Compound	Space group	Case	Method	Remark	Result
amorphous InGaZnO_x (In/Ga/Zn molar ratio 1/4/1)	-	O atom (neighbours Ga at 1.78 Å (which has 4 O), Ga at 1.79 Å (4 O); 2.95 Å from the defect) at an O vacancy holding one H (charge -1; as H on metal; the missing O was bonded to 3 Ga; nearest metals Ga at 1.5 Å, Ga at 1.6 Å, Ga at 2.1 Å, Ga at 2.7 Å and Ga at 3.4 Å)	r²SCAN	such values missed their lab check; a learned potential made the glass; metals trap two of the electrons, and in HSE06 such forms are almost never as stable as charge +1	¹⁷O quadrupolar coupling constant C_Q -6.81 MHz; asymmetry parameter η of the electric field gradient tensor 0.23
decomposition of MoI3* into MoI2* and I* over the Mo/Si-terminated (110) facet of MoSi2 in its tetragonal phase	-	-	harmonic transition-state theory on rev-vdW-DF2	this method missed its lab check on barriers; the saddle has no imaginary mode on a rigid slab	log10 kf(200 °C) in s⁻¹ 6.4; log10 kf(300 °C) in s⁻¹ 7.4; log10 kf(400 °C) in s⁻¹ 8.1; log10 of the reverse rate constant in s⁻¹ at 300 °C, per site at unit coverages 9.9
cyclic adsorbate cyclo[CH2CHCHCHCHCH] on a Ru(10-15) slab	-	-	rev-vdW-DF2	-	shortest C-Ru distance (adsorbate C, surface Ru) 2.15 Å; longest C–C bond in the adsorbed species 1.52 Å
tetragonal LaIr2B2C	#139	cell and coordinates from the r²SCAN meta-GGA	r2SCAN + spin-orbit coupling + Boltzmann transport with a constant mean free path	the same calculation in r2SCAN missed its lab check	ordinary low-field Hall coefficient RH for B ∥ a at 295 K (negative for electrons) 3.98 ×10⁻¹⁰ m³/C; 295 K low-field ordinary Hall coefficient (B along c, electrons negative, holes positive) 1.75 ×10⁻¹⁰ m³/C; directionally averaged low-field Hall coefficient R0 at T = 295 K 3.24 ×10⁻¹⁰ m³/C
one N atom replacing one O atom in amorphous In-Ga-Zn oxide (In:Ga:Zn atomic ratio 1:1:2)	-	O site, original bond lengths 1.83 Å (Ga) and 1.95, 1.97, 2.05 Å (Zn)	DD-PBE0	a learned potential made the glass; not checked against measurements, and a related check on crystals missed; a single hole may be bound too weakly; one site in one model	donor ionization energy (1+/0) 2.00 eV; (0/1−) defect level below the bottom of the conduction band 1.71 eV; (1+/0) defect level above the top of the valence band 1.57 eV; acceptor ionization energy (0/1−) 1.86 eV
the gas-phase reaction Mo(N(CH3)2)4 → MoH(N(CH3)2)3 + CH3NCH2	-	-	PBE0-D3(BJ)	not checked against measurements; a ground state's spin is unsure	reaction enthalpy ΔrH at T = 298 K 180.8 kJ mol⁻¹; ΔrS at 298 K, 1 bar 216 J/(mol K)
F_O in a-Ga2O3	-	-	HSE	a learned potential made the glass; not checked against measurements	standard deviation over sites of the reaction energy for filling the O vacancy from ½F2 (charge 0 when empty, +1 when filled, Fermi level at the CBM) 0.31 eV; standard deviation over sites of the reaction energy for filling the O vacancy from ½F2 (charge +2 when empty, +1 when filled, Fermi level at the CBM) 0.59 eV
CH3CH(C)NCHCNC(CH2)CH2* + O* → CH3CH(C)NCHCNC(CH)CH2* + OH* on Ni(111)	-	-	harmonic transition-state theory on r2SCAN+rVV10//rev-vdW-DF2	the same calculation in rev-vdW-DF2 missed its lab check on barriers; its magnetic state may differ from rev-vdW-DF2's	log10 k_fwd (s⁻¹ per site, unit coverages) at 200 °C -1.3; log10 k_fwd (s⁻¹ per site, unit coverages) at 300 °C 1.3; log10 k_fwd (s⁻¹ per site, unit coverages) at 400 °C 3.1; log10 of the reverse rate constant in s⁻¹ at 300 °C, per site at unit coverages 5.5
dissociation of adsorbed CH2CHCHCHCHCH into adsorbed CH2CHCHCCHCH and H on Cu(111)	-	-	harmonic transition-state theory on r2SCAN+rVV10//rev-vdW-DF2	the same calculation in rev-vdW-DF2 missed its lab check on barriers	log10 kf(200 °C) in s⁻¹ 2.6; log10 kf(300 °C) in s⁻¹ 4.4; log10 kf(400 °C) in s⁻¹ 5.7; log10 of the reverse rate constant in s⁻¹ at 300 °C, per site at unit coverages 6.7
electron-impact ion-pair formation from gas-phase ZrF(OH)2 yielding ZrF(OH)⁺ and OH⁻	-	-	CCSD(T)//ωB97X-D3(BJ)	not checked against measurements	0 K thermochemical limit for the reaction 10.71 eV
neutral Na atom interacting with a neutral Pb atom in vacuum	-	most stable electronic state found	scalar-relativistic r2SCAN	-	E(HOMO) at a distance of 2 Å -4.12 eV; E(HOMO) at a distance of 2.2 Å -4.02 eV; E(HOMO) at a distance of 2.4 Å -3.82 eV; E(HOMO) at a distance of 2.6 Å -3.66 eV
amorphous HfO2 with 6.7×10¹⁴ OH/cm²	-	reaction C4H4N* + H2O → pyrrole + OH* at a full inhibitor layer of pyrrole (bound by pyrrole + OH* → C4H4N* + H2O; 3.3 per nm²), at a gas pressure of 10 Pa, in a 1.19 nm² simulation cell	transition-state theory on optB88-vdW//r2SCAN+rVV10	r2SCAN+rVV10 missed its lab check on layers' densities and losses; a higher saddle may lie on the way; one patch of a glass that a learned potential made	Arrhenius activation energy of the surface reaction starting from the adsorbed state at 250 °C 0.58 eV; base-10 logarithm of the unimolecular rate constant from the adsorbed state in s⁻¹ at 250 °C 6.4; log10 of the reverse rate constant in s⁻¹ at 250 °C 4.3; log10 of the reactive sticking probability at 250 °C -1.3
Al vacancy on Al/Au-terminated fluorite AuAl2(110)	-	ideal truncation of the bulk crystal	GGA-PBEsol	not checked against measurements; this ideal face wouldn't be stable in equilibrium	effective formation energy for the stoichiometric composition of the bulk at 300 °C, relative to that bulk 0.72 eV
interstitial Ir in amorphous HfO2	-	q = +2, average of the lowest-energy sites of the cells	r²SCAN	this method missed its lab check; a learned potential made the glass	first-neighbour distance of the Ir atom 1.97 Å
gas-phase reaction HfCl4 + cyclo[OSiH2OSiH2] → Hf(OSiH2OSiH2Cl)Cl3	-	second reactant: a molecular model of a siloxane ring of two Si; surface modeled: silica	ωB97M-V//ωB97X-D3(BJ)	not checked against measurements; the new group bends back onto the metal, which a surface may not allow	enthalpy change of the reaction at 298 K -135.5 kJ mol⁻¹; Gibbs free energy of reaction at 100 °C and 1 bar -83.9 kJ mol⁻¹; Gibbs free energy of reaction at 200 °C and 1 bar -68.9 kJ mol⁻¹; Gibbs free energy of reaction at 300 °C and 1 bar -53.9 kJ mol⁻¹; Gibbs free energy of reaction at 400 °C and 1 bar -38.9 kJ mol⁻¹
gas-phase dissociative electron attachment e⁻ + SnMe2F2 → SnMeF2 + CH3⁻	-	-	ωB97M-V//ωB97X-D3(BJ)	not checked against measurements	0 K thermochemical limit for the reaction 2.90 eV
low-density non-crystalline InGaZnO4 (mass density 5.53 g/cm³)	-	O atom (bonded to 1 In, 1 Ga and 1 Zn; 2.38 Å from the defect) at interstitial H (charge +1; as a hydroxyl; nearest metals Ga at 2.3 Å, Zn at 2.6 Å, Zn at 2.9 Å, Zn at 3.6 Å and Zn at 3.6 Å)	LAK on r2SCAN geometries	such values missed their lab check; a learned potential made the glass; includes a lasting rearrangement of the glass	¹⁷O quadrupolar coupling constant C_Q 4.89 MHz
otherwise H-covered 4H-SiC(0001)	-	reaction BH2* → BH* + H* (decomposition of an adsorbed fragment; the group's H moves to a surface Si atom that is two bonds from its site) at two neighbouring top atoms (Si-BH2 and bare Si), 0.98 nm² cell	r2SCAN+rVV10	not checked against measurements	reaction energy 0.45 eV
amorphous InGaZnO_x (In/Ga/Zn molar ratio 3/1/2)	-	Ga atom (neighbours O at 1.85, 1.91, 1.96, 1.98 and 2.00 Å; nearest metal Zn at 2.95 Å; 2.64 Å from the defect) at interstitial H (charge +1; as a hydroxyl; nearest metals Zn at 2.4 Å, In at 2.5 Å, Ga at 2.6 Å, Ga at 2.9 Å and In at 2.9 Å)	HSE06 on r2SCAN geometries	such values missed their lab check; a learned potential made the glass; includes a lasting rearrangement of the glass; the sign means little, as η is near 1	C_Q(⁷¹Ga) 8.6 MHz; asymmetry parameter η of the electric field gradient tensor 1
amorphous In-Zn oxide (In:Zn = 1:3)	-	Zn atom (bonded to 3 O; to 4 O without the defect; 1.34 Å from the defect) at an O vacancy holding one H (charge -1; as H on metal; the missing O was bonded to 4 Zn; nearest metals Zn at 1.3 Å, Zn at 1.7 Å, Zn at 1.7 Å, Zn at 2.8 Å and In at 3.3 Å)	LAK on r2SCAN geometries	such values missed their lab check; a learned potential made the glass; it may ionize in a larger cell; metals trap two of the electrons, and in HSE06 such forms are almost never as stable as charge +1; includes a lasting rearrangement of the glass	C_Q (e²qQ/h) of ⁶⁷Zn 31.8 MHz
non-resonant production of the fragment ion pair Se⁺ + SH⁻ by electron impact on gaseous Se(SH)	-	-	PBE0-D3(BJ)//ωB97X-D3(BJ)	not checked against measurements	0 K thermochemical limit for the reaction 10.37 eV
wurtzite zinc monoxide	#186	pair made of N substituting for O and N substituting for O, charge -1, spin 1/2, about Cs symmetry, nucleus: Zn with 2 N at 1.95 to 1.96 Å and 2 O at 2.01 Å, 1.95 Å from the atom with the most spin	HSE	-	CQ(⁶⁷Zn) 4.16 MHz; ηQ 0.09; Voronoi spin population of the atom 0.054 electrons; PAW-sphere s spin population of the atom -0.022 electrons; Np↑ − Np↓ in the atom's PAW sphere 0.034 electrons; d-orbital spin population in the atom's PAW sphere 0.058 electrons
(001)-oriented SrVO3/P4mm-PbTiO3/SrVO3 heterostructure with SrO-terminated electrodes under short-circuit boundary conditions	-	film: 17 cation layers, termination: TiO2, electrodes: SrVO3 (cubic perovskite) strained to the film, model: abrupt single-domain	RPBE on r2SCAN+rVV10 geometries	the same calculation in HSE06 missed its lab check; sensitive to spin; carriers spilled into the film in r2SCAN+rVV10, so barriers and fields reflect a pinned band edge, not the interface	electron injection barrier at the electrode from which the polarization points away 0.72 eV; electron injection barrier at the electrode to which the polarization points -0.49 eV; hole barrier height for polarization directed away from the interface 0.98 eV; hole SBH at the interface on the head side of the polarization vector 2.19 eV
cubic strontium palladium oxide (SrPd3O4)	#223	cell and coordinates from the r²SCAN meta-GGA	r²SCAN	it has a gap, or nearly one, in some functional, so may be no metal	mean Fermi velocity vF 2.08 ×10⁵ m/s